DFT results

We ran r2SCAN with HSE06 band edges on an oxygen monovacancy (V_O) in beta-trilithium tantalate (site 8f at 0.2 0.12 0.37) (remark: further charges may be stable) and found that its number of unpaired electrons per defect of charge +2 is 0.00, its number of unpaired electrons per defect of charge +1 is 1, its number of unpaired electrons per defect of charge 0 is 0.00, its number of unpaired electrons per defect of charge -1 is 1 and its number of unpaired electrons per defect of charge -2 is 0.00.
We ran r2SCAN with HSE06 band edges on Y vacancy in RbYO2 [R-3m] and found that its number of unpaired electrons per defect of charge -2 is 1 and its number of unpaired electrons per defect of charge -3 is 0.00.
When a titanium self-interstitial (Tiᵢ) in SnTi₂O₆ [P-31m] is calculated with r2SCAN with HSE06 band edges (remark: further charges may be stable), the number of unpaired electrons per defect of charge +4 is 0.00 and the number of unpaired electrons per defect of charge +3 is 1.
We ran r2SCAN+rVV10 with HSE06 band edges on a barium monovacancy (V_Ba) in Ba₄O₃ [P-43m] (remark: further charges may be stable) and found that its number of unpaired electrons per defect of charge -1 is 1 and its number of unpaired electrons per defect of charge -2 is 0.00.
We ran r2SCAN+rVV10 with HSE06 band edges on Sn on Sb's site in RbSb2 [C2/m] (site 4i at 0.1 0 0.61) and found that its number of unpaired electrons per defect of charge 0 is 1 and its number of unpaired electrons per defect of charge -1 is 0.00.
We ran r2SCAN+rVV10 with HSE06 band edges on a selenium monovacancy (V_Se) in In₂AgPSe₂ [I-4m2] and found that its number of unpaired electrons per defect of charge 0 is 0.00 and its number of unpaired electrons per defect of charge -1 is 1.
When the hydrogen interstitial (Hᵢ) in LaSb₃O₉ [Cmcm] is calculated with r2SCAN with HSE06 band edges (remark: further charges may be stable), the number of unpaired electrons per defect of charge +1 is 0.00 and the number of unpaired electrons per defect of charge 0 is 1.
We ran r2SCAN+rVV10 with HSE06 band edges on La on Sr's site in rock-salt SrTe [Fm-3m] (remark: further charges may be stable) and found that its number of unpaired electrons per defect of charge +1 is 0.00 and its number of unpaired electrons per defect of charge 0 is 1.
We ran r2SCAN with HSE06 band edges on a silicon-on-nitrogen antisite defect (Si_N) in BaSiN₂ [Cmce] (site 8f at 0 0.1 0.42) (remark: further charges may be stable) and found that its number of unpaired electrons per defect of charge +3 is 0.00, its number of unpaired electrons per defect of charge +1 is 2, its number of unpaired electrons per defect of charge 0 is 1 and its number of unpaired electrons per defect of charge -1 is 0.00.
We ran r2SCAN with HSE06 band edges on aluminum on the magnesium site (Al_Mg) in MgCu₂SiSeS₃ [Cm] and found that its number of unpaired electrons per defect of charge +1 is 0.00, its number of unpaired electrons per defect of charge 0 is 1 and its number of unpaired electrons per defect of charge -1 is 0.00.
We ran r2SCAN with HSE06 band edges on cerium on the lithium site (Ce_Li) in β-lithium nitridoborate (site 4e at 0.25 0.52 0.5) (remark: further charges may be stable) and found that its number of unpaired electrons per defect of charge +3 is 0.00, its number of unpaired electrons per defect of charge +2 is 1, its number of unpaired electrons per defect of charge +1 is 2, its number of unpaired electrons per defect of charge 0 is 1 and its number of unpaired electrons per defect of charge -2 is 1.
We ran r2SCAN+rVV10 with HSE06 band edges on arsenic on the silicon site (As_Si) in SiSe₂ (silicon(IV) selenide) [I-42d] (remark: further charges may be stable) and found that its number of unpaired electrons per defect of charge +1 is 0.00, its number of unpaired electrons per defect of charge 0 is 1, its number of unpaired electrons per defect of charge -1 is 0.00 and its number of unpaired electrons per defect of charge -3 is 0.00.
When arsenic on the selenium site (As_Se) in HfSe₃ (hafnium triselenide) [P2₁/m] (site 2e at 0.61 0.25 0.83) is calculated with r2SCAN+rVV10 with HSE06 band edges, the number of unpaired electrons per defect of charge +1 is 0.00, the number of unpaired electrons per defect of charge 0 is 1 and the number of unpaired electrons per defect of charge -1 is 0.00.
When cobalt on the zinc site (Co_Zn) in ZnCaSi₂O₆ clinopyroxene is calculated with r2SCAN with HSE06 band edges (remark: further charges may be stable), the number of unpaired electrons per defect of charge 0 is 3 and the number of unpaired electrons per defect of charge -1 is 2.
When the hydrogen interstitial (Hᵢ) in WZnO₃F₂ [Cmcm] is calculated with r2SCAN with HSE06 band edges, the number of unpaired electrons per defect of charge +1 is 0.00, the number of unpaired electrons per defect of charge 0 is 1 and the number of unpaired electrons per defect of charge -1 is 0.00.
When C on O's site in Ag2Mo2O7 [P-1] (site 2i at 0.14 0.75 0.84) is calculated with r2SCAN with HSE06 band edges, the number of unpaired electrons per defect of charge +4 is 0.00, the number of unpaired electrons per defect of charge +3 is 1, the number of unpaired electrons per defect of charge +1 is 1, the number of unpaired electrons per defect of charge 0 is 0.00, the number of unpaired electrons per defect of charge -1 is 1 and the number of unpaired electrons per defect of charge -2 is 0.00.
When a sulfur monovacancy (V_S) in MoSeS (molybdenum sulfoselenide) [P-6m2] is calculated with r2SCAN+rVV10 with HSE06 band edges, the number of unpaired electrons per defect of charge 0 is 0.00 and the number of unpaired electrons per defect of charge -1 is 1.
When a selenium self-interstitial (Seᵢ) in chalcopyrite CuBSe₂ is calculated with r2SCAN with HSE06 band edges, the number of unpaired electrons per defect of charge +1 is 1, the number of unpaired electrons per defect of charge 0 is 0.00 and the number of unpaired electrons per defect of charge -2 is 0.00.
When a tellurium monovacancy (V_Te) in GaZnAgTe₃ [Cm] (site 2a at 0.5 0 0.73) is calculated with r2SCAN+rVV10 with HSE06 band edges, the number of unpaired electrons per defect of charge 0 is 0.00, the number of unpaired electrons per defect of charge -1 is 1 and the number of unpaired electrons per defect of charge -2 is 0.00.
We ran r2SCAN with HSE06 band edges on a tellurium monovacancy (V_Te) in HgCu₂SiTe₂S₂ [C2] and found that its number of unpaired electrons per defect of charge 0 is 0.00 and its number of unpaired electrons per defect of charge -1 is 1.
When fluorine on the oxygen site (F_O) in ZrMo₂O₈ (zirconium(IV) molybdate) [C2/m] (site 4i at 0.39 0 0.63) is calculated with r2SCAN+rVV10 with HSE06 band edges (remark: further charges may be stable), the number of unpaired electrons per defect of charge +1 is 0.00 and the number of unpaired electrons per defect of charge 0 is 1.
We ran r2SCAN+rVV10 with HSE06 band edges on S on Br's site in IrTe6Br3 [R-3c] (remark: further charges may be stable) and found that its number of unpaired electrons per defect of charge 0 is 1 and its number of unpaired electrons per defect of charge -1 is 0.00.
We ran r2SCAN with HSE06 band edges on Ce on Ga's site in Ga3AlO6 [P-1] (site 2i at 0.08 0.32 0.19) and found that its number of unpaired electrons per defect of charge +1 is 0.00 and its number of unpaired electrons per defect of charge 0 is 1.
We ran r2SCAN with HSE06 band edges on nitrogen on the oxygen site (N_O) in Ca₃TeO₆ (tricalcium tellurate) [P2₁/c] (site 4e at 0.17 0.18 0.45) and found that its number of unpaired electrons per defect of charge +1 is 2, its number of unpaired electrons per defect of charge 0 is 1 and its number of unpaired electrons per defect of charge -1 is 0.00.